DFT results

* HfTa2C3 [Immm, #71]: DFT-r2SCAN shear modulus 224 GPa, Young's modulus 542 GPa, Poisson ratio 0.21, density 13.9 g/cm³, hydrostatic bulk modulus 309 GPa, universal anisotropy index 0.14
* HfNb2Ge [Cmcm, #63]: DFT-r2SCAN shear modulus 63.7 GPa, Young's modulus 169 GPa, Poisson ratio 0.33, density 9.95 g/cm³, hydrostatic bulk modulus 160 GPa, universal anisotropy index 1.8
* C8H4O4Sn [C2]: r2SCAN+rVV10 shear modulus 8.4 GPa, Young's modulus 21.8 GPa, Poisson ratio 0.29, density 2.50 g/cm³, hydrostatic bulk modulus 15.6 GPa, universal anisotropy index 2.2
* Pd8Cu [I4/mmm]: DFT-r2SCAN shear modulus 52.3 GPa, Young's modulus 143 GPa, Poisson ratio 0.37, density 11.6 g/cm³, hydrostatic bulk modulus 177 GPa, universal anisotropy index 1.4